Computed values

At the DFT-r2SCAN level, Ni₂PdSn (space group P4/mmm) (remark: doubtful: the cell and its end members may not have kept one structure) shows an energy of mixing from Pd3Sn and Ni3Sn in the Pm-3m structure of 42.20 meV/atom.